ordered Ge0.25Si0.75O2 (space group C2/m), -0.5% biaxial strain in the (100) plane by PBE → theoretical energy gap 3.65 eV
rutile vanadium(IV) oxide, at 3 GPa by PBE+U → density of states N(E) averaged over approximately E_F ± 0.2 eV 0.556 states/eV per atom, spin polarization around the Fermi energy 100 %, highest spin moment of any atom 1.123 μ_B